DFT results

Q: What does HSE12s give for a neutral Ge-on-Mn antisite in YCuMnGe2 (space group I-4m2) (25-atom cell)?
A: The mean density of states in a window of roughly ±0.4 eV centred on E_F is 0.294 states/eV per atom, the spin polarization near E_F is -28.28 %, the net spin magnetic moment per cell is 15.02 μ_B and the largest single-site spin moment (m_max) is 4.129 μ_B.

Q: What does HSE06 give for a Ge atom occupying a B lattice site (Ge_{B}) (site 1 of 4) in Al3B4N6As (space group R3m, No. 160) (6.25% Ge-doped)?
A: The mean density of states in a window of roughly ±0.4 eV centred on E_F is 0.049 states/eV per atom.